Nb2Mn2FeAl in Cmcm by DFT-HSE06 (remark: doubtful: it includes the strain energy of another functional's geometry) -> enthalpy of formation 0.24 eV atom⁻¹
Li7Nb12O24 in P-1 by DFT-HSE06 (remark: doubtful: the cell isn't fully relaxed) -> enthalpy of formation -2.47 eV atom⁻¹
BaCa3Au6Cu2 in R3m by vdW-DF-cx (remark: doubtful: it includes the strain energy of another functional's geometry) -> enthalpy of formation -0.48 eV atom⁻¹
Ti5Fe in C2/m by SevenNet-l3i5 (machine-learned potential) -> enthalpy of formation -0.14 eV atom⁻¹